Computed values

We ran HSE06 ΔSCF on r2SCAN+rVV10 geometries on an O atom (in Cl3H3HfO4Ta; bonded to H, Ta and Hf) of the adsorbed product of the step Ta-O-H* + HfCl4 → Ta-O-HfCl3* + HCl (earlier: TaCl5 binds at O-H and loses Cl as HCl, then H2O replaces the grafted group's Cl with OH, releasing HCl (four times)) on (101)-oriented α-cristobalite SiO2 with a single-silanol surface concentration of 4.9 × 10¹⁴ cm⁻² (adsorbed at a surface density of 0.61 × 10¹⁴ per cm²) (remark: its lab check passed, but had no case like this; the product may have lower forms) and found that its oxygen 1s ionisation energy referred to the adsorbate-free surface's vacuum level after calibration against a single measured line is 538.29 eV and its O 1s core-level shift with respect to the substrate line is 0.34 eV.